DFT results

Compound, Symmetry, Theory, Result
C13H13NO2, Cc, r2SCAN+rVV10, hole effective mass at 8° from [101] 7.3 m_0; hole effective mass at 4° from [10−1] 22 m_0
C10H6N2O4Se2, "P21/c, #14", r2SCAN+rVV10, mh* along b 3.8 m_0; hole effective mass at 14° from the a axis 40 m_0
TlCaTmBr6, "P-31c, #163", r2SCAN+rVV10, "in-plane (ab) hole effective mass 0.82 m_0; c-axis hole mass mh,c 0.76 m_0"
BaGaPO, "P3m1, #156", r2SCAN meta-GGA, "in-plane (ab) hole effective mass 0.37 m_0; c-axis hole mass mh,c 2.5 m_0"
LiPuO2(AsO4), "P-1, #2", r2SCAN meta-GGA, hole effective mass at 4° from [111] 2.8 m_0; hole effective mass at 22° from [1−10] 41 m_0
C9H6N2O2S, P-1, r2SCAN+rVV10, hole effective mass at 5° from the a axis 2.2 m_0; hole effective mass at 18° from [01−1] 13 m_0; hole effective mass at 10° from [011] 33 m_0
Sr2CuO2IBr, "I4mm, #107", r2SCAN+rVV10, in-plane (ab) hole effective mass 0.41 m_0
CsK3Na2Bi2, P3m1, r2SCAN+rVV10, "in-plane (ab) hole effective mass 1.7 m_0; c-axis hole mass mh,c 5.5 m_0"